Simulation summary

Within r2SCAN, MoCoB (Pnma) is found to have a ρ of 9.11 g cm⁻³, a ΔE vs. competing phases of 5 meV per atom, a cohesive energy of 5.90 eV per atom and an electronic DOS g(EF) of 0.26 per eV per atom.
GaAs(110) with a NiAl overlayer was studied in r2SCAN, where its areal energy density of the interface equals 1.34 J m-2.
Within r2SCAN+rVV10 with HSE06 band edges, Fm-3m TiN(100) on R-3m NaRhO2(10-14) (remark: this method failed a lab check: a barrier's change between two metals on one substrate) is found to have an n-type Schottky barrier of 0.528 eV and a p-type Schottky barrier of 2.72 eV.
Within r2SCAN+rVV10 with HSE06 band edges, P42/mnm IrO2(100) on R-3c LaAlO3(10-14) (remark: this method failed a lab check: a barrier's change between two metals on one substrate) is found to have an n-type Schottky barrier of 2.46 eV and a p-type Schottky barrier of 2.78 eV.
Within r2SCAN+rVV10, cubic LaAlO3(100) covered by tetragonal TiAl3(001) (remark: this method failed a lab check: work of separation) is found to have a W_sep of 2.36 J m-2.
P63/mmc LiNbO2(0001) on I-42m Zr3GeO8(101) was studied in r2SCAN+rVV10, where its W_sep equals 1.90 J m-2, its closest atomic contact across the interface equals 1.88 Å and its interfacial dipole energy equals -1.94 eV.
Within r2SCAN+rVV10, orthorhombic LaYO3(100) covered by orthorhombic ScGe2(021) (remark: this method failed a lab check: work of separation) is found to have a W_sep of 1.41 J m-2.
Within r2SCAN+rVV10 with HSE06 band edges, body-centered cubic Nb(110)/monoclinic Y2SiO5(20-1) (remark: this method failed a lab check: a barrier's change between two metals on one substrate) is found to have an n-type Schottky barrier of 2.02 eV and a p-type Schottky barrier of 4.54 eV.